First-principles data

amorphous InGaZnO4 (cooled at 270 K/ps), Ga atom (bonded to 4 O at 1.83 to 1.84 Å), defect-free, quenched sample 2 by DFT (r2SCAN) (remark: such values missed their lab check; a learned potential made the glass; the sign means little, as η is near 1) -> ⁷¹Ga quadrupolar coupling constant C_Q -13.2 MHz, η (EFG) 0.97